Calculated properties

Task: estimate the HSE06+D3 result for triclinic C₁₀H₆Se₂ (space group P1̄, No. 2) (external pressure of 1.5 GPa).
Answer: lattice parameter a 5.568 Å, length of lattice vector b 7.504 Å, c-axis lattice parameter 9.784 Å, crystallographic density D_x 2.391 g/cm^3, ⟨d_NN⟩ 1.236 Å and shortest Se–neighbor distance in the first coordination shell 1.866 Å

Task: estimate the rMS-RPBEl result for Cd2SnPbP3Sb (space group P1) (remark: doubtful: it includes the strain energy of another functional's geometry).
Answer: formation energy 0.0 eV/atom

Task: estimate the PET-OMat-S (machine-learned potential) result for orthorhombic Cr₃Pt₁₃ (space group Amm2, No. 38) (remark: not the ground state; without LO-TO splitting).
Answer: highest-frequency Γ mode without LO–TO splitting 210 cm-1

Task: estimate the HSE06+D3(BJ) result for Hf2ZrNbS8 (space group P3m1) (+1.6% uniaxial strain along [1-100]) (remark: doubtful: the run may have ended in a false, metastable or unconverged electronic or spin state).
Answer: DOS within ~0.4 eV of E_F 0.146 states/eV per atom

Q: What does LDA give for tetragonal Sc₂TiCu (space group P4/mmm, No. 123) (uniaxial strain ∥ [001]: -1%)?
A: The calculated E_g is 0.0 eV.

Task: estimate the rSCAN result for CoRh3Bi4S4 (space group R3) (remark: doubtful).
Answer: average electron effective mass 0.60 m₀

Q: What does r²SCAN give for tetragonal Co₄Mo₃ (space group I4/mmm, No. 139)?
A: The average volume per atom is 13 A^3/atom.

Task: estimate the LDA result for cubic Sc₂Ni₆B (space group Fm3̄m, No. 225).
Answer: calculated E_g 0.0 eV

Task: estimate the r²SCAN result for orthorhombic Zr₃Bi₂As (space group Cmcm, No. 63).
Answer: crystallographic density D_x 9.104 g/cm^3, ⟨d_NN⟩ 2.833 Å, lattice parameter a 3.690 Å, length of lattice vector b 10.56 Å, c-axis lattice parameter 14.36 Å and mean bond length between the As site and its 7 nearest neighbours 2.853 Å

Task: estimate the r²SCAN result for SnSi2O6 (space group C222) (-1.2% biaxial strain in the (001) plane).
Answer: lattice parameter a 5.126 Å, length of lattice vector b 9.440 Å, c-axis lattice parameter 5.963 Å, crystallographic density D_x 3.118 g/cm^3, ⟨d_NN⟩ 1.643 Å and shortest O–neighbor distance in the first coordination shell 1.604 Å

Task: estimate the r²SCAN result for orthorhombic ordered Sc₀.₆In₀.₄N (space group Immm, No. 71).
Answer: average electron effective mass 0.34 m₀

Q: What does LDA give for triclinic PdO₂F₂ (space group P1̄, No. 2) ((100) in-plane biaxial strain of +2.4%, no out-of-plane cell relaxation)?
A: The calculated minimum direct band gap is 0.954 eV.

Q: What does PBEsol give for monoclinic WCr₁₀ (space group C2/m, No. 12)?
A: The formation energy is 0.0 eV/atom.

Q: What does optPBE-vdW give for Ni2Co7 (space group Immm)?
A: The magnetic moment per atom is 1.4 μB/atom.

Q: What does GAM give for orthorhombic Rh₅Cu₃ (space group Cmmm, No. 65) (lattice fixed to that of Pt₅Cu₃)?
A: The DOS within ~0.2 eV of E_F is 1.696 states/eV per atom.

Task: estimate the r²SCAN result for rhombohedral VNb₃Mo₃Al (space group R3, No. 146).
Answer: DOS within ~0.2 eV of E_F 0.668 states/eV per atom